DFT results

| crystal | system | method | remark | result |
|---|---|---|---|---|
| clean W(110) surface | reaction [C5H7N2]* + Mo(CO)6 → [C5H7N2]Mo(CO)5* + CO at a full inhibitor layer of 1,3-dimethylimidazol-2-ylidene (bound by IMe → C5H7N2* + ½ H2; 3.4 per nm²), in-plane cell area 1.48 nm², pressure of the gas 10 Pa | transition-state theory on rev-vdW-DF2//r²SCAN+rVV10 | not checked against measurements; from a constrained structure, not a true saddle; with estimated vibrations | log10 of the rate constant from the adsorbed state in s⁻¹ at 250 °C -24.0 |
| MoH2Cp2 adsorbed on Si-terminated tetragonal MoSi2(112) | - | rev-vdW-DF2 | this method missed its lab check; some starts fell apart, so it may be short-lived | ΔE_ads (negative for stable adsorption) -1.34 eV; ΔEf (vs. Mo(s), CH4(g), H2(g)) 10.45 eV |
| the 180° domain wall on (100) in polar orthorhombic (Pca21) Hf0.75Zr0.25O2 | with the tetragonal pattern reversed and the polar layers in register, cations ordered with one Zr in each 12-atom cell | r²SCAN+rVV10 | not checked against measurements | domain wall formation energy per unit area 250.6 mJ/m²; barrier for the whole wall to move one step with oxygen crossing the cation plane 50.6 mJ/m²; field that removes the barrier for the whole wall to move at 0 K (with oxygen crossing the cation plane) 2.9 MV/cm; ΔP_wall, oxygen crossing the cation plane 135.1 μC/cm²; dilation across the domain wall -5 pm |
| a-In–Ga–Zn–O with cation ratio In:Ga:Zn = 1:3:6 | O atom (neighbours Ga at 1.92 Å (which has 4 O), Zn at 2.02 Å (4 O), Zn at 2.02 Å (4 O), Zn at 2.11 Å (4 O); 2.99 Å from the defect) at interstitial H (charge -1; as H on metal; nearest metals Zn at 1.6 Å, Zn at 1.7 Å, Ga at 2.3 Å, Zn at 2.9 Å and Zn at 3.0 Å) | LAK ΔSCF on r²SCAN geometries | not checked against measurements; a learned potential made the glass; usually not the lowest form at this charge; without the cell's charged background, about 0.2 eV higher per unit of positive charge | core-electron binding energy shift ΔCEBE of O 1s from the O mean in the defect-free film 0.25 eV |
| hydrogen adatom on NH-precovered rhodium (211) (9.4 × 10¹⁴ NH per cm²) | surface cell area 1.07 nm² | rev-vdW-DF2 | - | net atoms-in-molecules (AIM) charge of the adsorbate -0.16 e; work function shift upon adsorption 0.08 eV; highest unscaled harmonic adsorbate frequency ω_max 1335 1/cm |
| a-In–Ga–Zn–O with cation ratio In:Ga:Zn = 3:1:2 | O atom (bonded to 2 In and 1 Ga; to 3 In and 1 Ga without the defect; 2.77 Å from the defect) at an O vacancy (charge 0; the missing O was bonded to 2 In and 1 Ga; nearest metals In at 1.7 Å, In at 1.9 Å, Ga at 2.3 Å, In at 3.3 Å and In at 3.7 Å) | r2SCAN | not checked against measurements; a learned potential made the glass; it may ionize in a larger cell; with the core hole its sign may differ | initial-state O 1s core-level shift (CLS) from the mean O binding energy in the defect-free film -0.02 eV; initial-state O 1s core-level binding energy shift relative to the same atom in the defect-free structure 0.13 eV |
| a-In–Ga–Zn–O with cation ratio In:Ga:Zn = 2:1:2 | O atom (bonded to 1 In and 2 Zn; to 1 In and 3 Zn without the defect; 2.51 Å from the defect) at an O vacancy holding one H (charge +1; as H on metal; the missing O was bonded to 3 In and 1 Zn; nearest metals Zn at 1.8 Å, In at 2.2 Å, In at 2.4 Å, In at 2.6 Å and In at 3.2 Å) | HSE06 on r²SCAN geometries | such values missed their lab check; a learned potential made the glass | electric quadrupole coupling constant C_Q of the O-17 nucleus -2.90 MHz |
| amorphous Al2O3 with 7.2 OH groups/nm² | C atom (bonded to H and 2 N; one of 2 alike) of intact adsorbed 1,2,4-triazole, adsorption density 0.90 nm⁻² | HSE06 ΔSCF on r²SCAN+rVV10 geometries | not checked against measurements; one small patch, and a learned potential made the glass; the surface is metastable, as it has a lower form; less sure, as electrons probably drifted into a level that the hole pulls down | core-level C 1s binding-energy shift (relative to C bonded to H and 2 N in gaseous triazole, 1.32 and 1.36 Å from its heavy neighbours) 0.05 eV |